Formula	Case	Functional	Remark	Quadrupole coupling C_Q of ¹⁷O [MHz]
low-density a-InGaZnO₄ (ρ = 5.53 g/cm³)	O atom (bonded to 1 In, 1 Ga and 1 Zn; 2.67 Å from the defect) at an O vacancy (charge 0; the missing O was bonded to 1 In, 1 Ga and 2 Zn; nearest metals Ga at 1.6 Å, Zn at 1.8 Å, In at 2.2 Å, Zn at 2.6 Å and Ga at 3.5 Å)	HSE06 on r²SCAN geometries	such values missed their lab check; a learned potential made the glass; the sign means little, as η is near 1	5.84